Simulation summary

At the DD-PBE0 on HSE06 geometries level, N on O's site next to Ta on Zr's site in monoclinic ZrO2 in P21/c (charge +1, spin 1/2, on the O site with 3 Zr at a mean 2.09 Å, about C1 symmetry, nucleus: Zr with 6 O at 2.03 to 2.26 Å and 1 N at 2.25 Å, 2.25 Å from the atom with the most spin) (remark: not checked against measurements; this charge is never the stable one) shows a ⁹¹Zr quadrupole coupling constant C_Q of -25.7 MHz.

According to HSE06, an aluminum–hydrogen defect pair (Al_Hf–Hᵢ) in hafnium zirconate in Pc (polar orthorhombic phase, Hf and Zr in alternate (001) planes, charge -1, spin 1/2, about C1 symmetry, nucleus: Zr with 7 O at 2.04 to 2.31 Å, 3.55 Å from the atom with the most spin) (remark: not checked against measurements; this charge is never the stable one) has a ⁹¹Zr quadrupole coupling constant C_Q of 21.7 MHz and a nuclear quadrupole coupling asymmetry η of 0.79.